Simulation summary

Crystal, Space group, System, Theory, Remark, Average volume per atom [A^3/atom]
Fe2OSe, "I-4m2, No. 119", -, DFT (LDA), not the ground state; doubtful, 11.8
Mo3ReS8, Pmm2, +2% biaxial strain in the (010) plane, PBE+D3(BJ), -, 17.7
In10AgCa, "P6/mmm, No. 191", -, DFT-PBE, -, 29.6
NiCoGeSi, "Pm, No. 6", -, RPBE, -, 13.1